Simulation summary

formula & space group & system & method & result \\
\hline
SrBiO$_2$Br & Cmcm, no. 63 & at 300 K & r²SCAN & cubic force at classical thermal amplitudes (% of harmonic) 16; four-phonon scattering as a percentage of all scattering of heat-carrying phonons 13; 100 × κ$_C$/(κ$_P$ + κ$_C$) 4 \\
OsOCl$_2$ & Immm, no. 71 & - & r²SCAN+rVV10 & computed minimum vertical gap between the valence and conduction bands 0.68 eV \\
NaHSO4·H2O & Cc & - & r²SCAN & largest electro-optic tensor element r$_{ij}$ 2.73 pm/V; maximum electro-optic figure of merit n³r 8.77 pm/V; maximum electro-optic figure of merit n³r/ε (ε along the field) 1.48 pm/V \\
TiPt$_5$Ga & P4/mmm, no. 123 & - & PBEsol + spin-orbit coupling & λ$_e$-ph 0.18; relative contribution of the three lowest phonon branches to λ 27 %; critical temperature for superconductivity 0.00 K; anisotropic superconducting transition temperature 0.00 K; phonon-enhanced Sommerfeld coefficient 7.6 mJ/(K² mol of formula units); D(E$_F$) including both spins 0.39 per eV per atom \\